{"compound": "Zn₂Mg₄S₃Se₃", "space_group": "P3m1, no. 156", "system": "using the Cd₄Zn₂S₃Se₃ cell parameters", "method": "HSE06+BSE", "real part of the complex refractive index at 589 nm with excitonic effects": 2.479}
{"compound": "In₆TeS₁₂", "space_group": "R3̄, no. 148", "method": "PBEsol", "ΔEf [eV per atom]": -0.33}
{"compound": "WLuO₄", "space_group": "Cmmm, no. 65", "method": "PBEsol", "volume per atom [Å^3/atom]": 12.4}
{"compound": "Ti₂ZrHfP₂", "space_group": "I4mm, no. 107", "method": "r2SCAN", "ΔEf [eV per atom]": -1.25}
{"compound": "ferroelectric LiNbO3", "space_group": "R3c", "system": "+2.4% uniaxial strain along [0001]", "method": "r2SCAN", "average transverse strain [%]": -0.577}
{"compound": "ZnMg₅O₆", "space_group": "P4̄m2, no. 115", "system": "at 1.5 GPa", "method": "rigid-ion Morse (force field)", "volume per atom [Å^3/atom]": 14.7}
{"compound": "calcium indate", "space_group": "Fd3̄m, no. 227", "expt.": "CaIn2O4 (Pnma): band gap = 3.2 eV (powder, approximate, RuO2-loaded photocatalyst)", "method": "HSE06", "theoretical energy band gap [eV]": 3.56}
{"compound": "TiHfC₂", "space_group": "Pmmn, no. 59", "method": "rev-vdW-DF2", "volume per atom [Å^3/atom]": 11.2}
{"compound": "manganese metagermanate", "space_group": "Pmma, no. 51", "expt.": "MnGeO3 (orthopyroxene (enstatite type), Pbca): ordered moment = 4.04 μB (for Mn, 4.2 K, second Mn sublattice, neutron diffraction)", "method": "LDA", "remark": "not the ground state", "DOS within ~0.2 eV of EF [states/eV per atom]": 0.189, "spin polarization near the Fermi level [%]": 34.86, "highest spin magnetic moment among all atomic sites [μB]": 4.268}
{"compound": "Ga₂NiPd", "space_group": "P4/mmm, no. 123", "method": "r2SCAN", "ρλ figure of merit for basal-plane transport [10⁻¹⁶ Ω m²]": 7.923, "out-of-plane (c-axis) ρλ product [10⁻¹⁶ Ω m²]": 8.758}
{"compound": "BaAu2SnS2Se2", "space_group": "C2", "method": "rSCAN", "remark": "doubtful: it includes the strain energy of another functional's geometry", "ΔEf [eV per atom]": -0.85}
{"compound": "Ga₂PdY", "space_group": "R3̄m, no. 166", "method": "MACE-MPA-0 (machine-learned potential)", "compression modulus [GPa]": 78}
{"compound": "SrGeAs2O8", "space_group": "C2/m", "method": "CAM-B3LYP", "theoretical direct gap Eg,dir [eV]": 8.367, "shear modulus (VRH average) [GPa]": 50.84, "Hill-averaged Young's modulus [GPa]": 123.8, "Poisson's ratio (Voigt–Reuss–Hill average)": 0.218, "polycrystalline longitudinal sound velocity [km/s]": 5.568, "S-wave velocity of the polycrystalline material [km/s]": 3.345}
{"compound": "PdCu4Sn", "space_group": "F-43m", "method": "r2SCAN-L", "theoretical energy band gap [eV]": 0.00}
{"compound": "Ag₄CaSb₂", "space_group": "R3̄m, no. 166", "method": "OFR2", "ΔEf [eV per atom]": -0.29}
{"compound": "wurtzite MgSe", "space_group": "P63mc", "expt.": "MgSe (zinc blende, F-43m): band gap = 4.05 eV (300 K)", "method": "evGW0@PBEsol", "theoretical energy band gap [eV]": 4.36}